First-principles data

The reaction GeH4(g) → GeH3* + H* (dissociative adsorption; GeH3 goes to the In atom and H to the P atom) at two bonded surface atoms (bare In and bare P) on clean InP (110) facet (1.47 nm² cell) was studied in r2SCAN+rVV10, where its q_B(reacting P, TS) equals -0.77 e, its q_B(reacting In, TS) equals 0.88 e, its q_B(reacting Ge, TS) equals 0.87 e and its q_B(reacting H, TS) equals -0.12 e.